Within DFT-PBEsol, tetragonal CoCu$_2$ (space group #139) ((110) in-plane biaxial strain of +2%, no out-of-plane cell relaxation) is found to have a mean nearest-neighbor separation of 2.484 Å, a minimum first-shell coordination distance d$_{min}$ of Co of 2.484 Å and a longest Co bond length in the first coordination shell of 2.568 Å. Within DFT-r2SCAN, orthorhombic SnPbZrRuO$_6$ (space group #44) is found to have a magnetic moment of 0.20 Bohr magnetons per atom. Within DFT-PBEsol, orthorhombic CuTlSSe (space group #25) is found to have an E$_{form}$ of -0.22 eV per atom. Within revPBE, a free-standing 2D crystal of chromic chloride (CrCl$_3$) is found to have an ionization energy of 6.63 eV. Within DFT-r2SCAN, 3C-germanium carbide is found to have a volumetric mass density of 5.886 g/cc, a mean nearest-neighbor separation of 1.979 Å, an a-axis lattice constant of 4.571 Å and a shortest Ge nearest-neighbor distance of 1.979 Å. orthorhombic CeLaZn$_4$ (space group #44) (+0.75% (001) biaxial strain) was studied in DFT-PBEsol, where its cell volume per atom equals 20.5 Å3/atom. monoclinic Ni$_4$Zn$_3$Si$_3$ (space group #6) was studied in SevenNet-0 (machine-learned potential), where its E$_{form}$ equals -0.40 eV per atom. Within DFT-PBE, orthorhombic HfPtSi$_2$ (space group #26) (-1.2% (010) biaxial strain) is found to have a cell volume per atom of 16.4 Å3/atom.